Calculated properties

Compound, Symmetry, Method, Result
Au2 Pd6 Pt1, C2/m, r2SCAN, (ρλ)_max (worst transport axis) 11.2 ×10⁻¹⁶ Ω m²; spin polarization P of the electric current 19 %
Cu3 Sr2 Zn2, C2/m, r2SCAN, (ρλ)_max (worst transport axis) 22.2 ×10⁻¹⁶ Ω m²
Pt3 Zn4, R-3m, r2SCAN, (ρλ)_max (worst transport axis) 13.3 ×10⁻¹⁶ Ω m²
Al3 Ca3 Ge2 Zn1, P-62m, r2SCAN, (ρλ)_max (worst transport axis) 28.1 ×10⁻¹⁶ Ω m²